Crystal & Case & Functional & Remark & Dissolution energy of aluminium from α-alumina and H$_{2}$O, with monoclinic HfO$_{2}$ as by-product [eV per Al] \\
\hline
isolated slab with 6 metal-atom layers built from bulk P42/nmc HfO$_{2}$ in the (101) orientation & indexed on a 3.6 × 3.6 × 5.2 Å cell, with 2 H2O taken up on each face, doped with 1 Al for Hf and 1 interstitial H per 45 Å² cell, dopants in the middle layers & one-shot HSE06 on r2SCAN+rVV10 orbitals and geometries & not checked against measurements; the doped film is only metastable & 0.856 \\